Calculated properties

Calculations on antifluorite Be2Si with PBEsol yield a density of states within about 0.2 eV of the Fermi energy of 0.140 states/eV per atom.

Calculations on hexagonal sodium peroxide (space group P-62m) with HSE06@PBE yield a theoretical energy band gap of 3.8 eV.

With PBEsol, we obtain for cubic HfMn (space group Pm-3m) a V/N of 15 Å^3/atom.

Calculations on eta′-Cu6Sn5 with r2SCAN yield a density of states within about 0.4 eV of the Fermi energy of 0.312 states/eV per atom.

With PBEsol, we obtain for pyrargyrite (silver thioantimonite) a theoretical minimum direct band gap of 1.412 eV.

Calculations on orthorhombic magnesium silicon nitride (space group Pna21) (+1% equibiaxial strain in (010)) with MACE-MPA-0 (machine-learned potential) yield an E(ε) − E(0) of 1.812 meV/atom and a mean biaxial stress (tension positive) of 2.680 GPa.

Calculations on CsCl-type ScCd (under an applied pressure of 1 GPa) with PW91 yield a V/N of 22 Å^3/atom.

Calculations on trigonal Sc2InN3 (space group P-3m1) with PBEsol yield an electron effective mass of 0.51 m_0.

Calculations on rutile-type nickel fluoride (+1.6% equibiaxial strain in (001)) with rSCAN yield a net magnetic moment μ of 0.0 Bohr magnetons per atom.

Calculations on trigonal Cu2InGaO4 (space group P-3m1) (-1.2% equibiaxial strain in (0001)) with PBE yield an E(ε) − E(0) of 2.336 meV/atom and a mean biaxial stress (tension positive) of -2.511 GPa.

With MACE-MPA-0 (machine-learned potential), we obtain for rock-salt SnAs (space group Fm-3m) (remark: without LO-TO splitting) a highest phonon wavenumber at q = 0 (without LO–TO splitting) of 90 cm-1.

Calculations on orthorhombic Pd5CoSn2 (space group Pmm2) (under an applied pressure of 2.5 GPa) with BLYP yield a net magnetic moment μ of 0.2 Bohr magnetons per atom.